Simulation summary

Crystal  System  Method  Interatomic distance of the newly created Ge-C bond in the reaction product [angstrom]  Interatomic distance of the newly created H-Si bond in the reaction product [angstrom]
otherwise H-covered 4H-SiC(0001) with bilayer steps  reaction GeH4(g) → GeH3* + H* (dissociative adsorption; GeH3 goes to the C atom and H to the Si atom) at an atom of a step's edge and the lower terrace's nearest (bare C and bare Si), 2.62 nm² cell  r2SCAN+rVV10  2.01  1.48